formula; system; method; remark; result
amorphous In-Ga oxide (In:Ga = 1:2); O atom (bonded to 2 In and 1 Ga at 1.84 to 2.19 Å), defect-free, quenched sample 2; r2SCAN meta-GGA; "such values missed their lab check; a learned potential made the glass"; "oxygen-17 quadrupolar coupling C_Q 4.90 MHz; asymmetry parameter of the nuclear quadrupole interaction 0.23"
amorphous InGaZnO4 (cooled at 270 K/ps); "O atom (bonded to 2 In and 2 Zn; 3.61 Å from the defect) at interstitial H (charge -1; as a hydroxyl; nearest metals Ga at 2.5 Å, In at 2.7 Å, Zn at 3.0 Å, In at 3.4 Å and In at 3.5 Å)"; HSE06 on r²SCAN geometries; "such values missed their lab check; a learned potential made the glass; it may ionize in a larger cell; metals trap two of the electrons, and in HSE06 such forms are almost never as stable as charge +1"; oxygen-17 quadrupolar coupling C_Q -1.27 MHz
amorphous indium gallium zinc oxide with an atomic ratio of In:Ga:Zn = 3:1:1; "O atom (bonded to 1 In, 1 Ga and 2 Zn; 2.54 Å from the defect) at an O vacancy holding one H (charge +1; as H on metal; the missing O was bonded to 1 In and 3 Zn; nearest metals Zn at 2.0 Å, Zn at 2.1 Å, Zn at 2.4 Å, In at 2.5 Å and In at 3.0 Å)"; HSE06 on r²SCAN geometries; "such values missed their lab check; a learned potential made the glass"; oxygen-17 quadrupolar coupling C_Q -3.17 MHz
amorphous In-Ga-Zn oxide (In:Ga:Zn = 1:3:2); "O atom (bonded to 1 In and 2 Ga; 2.12 Å from the defect) at interstitial H (charge +1; as a hydroxyl; nearest metals Zn at 2.4 Å, In at 2.5 Å, In at 2.8 Å, Ga at 2.9 Å and Zn at 2.9 Å)"; LAK on r²SCAN geometries; "such values missed their lab check; a learned potential made the glass"; oxygen-17 quadrupolar coupling C_Q 4.04 MHz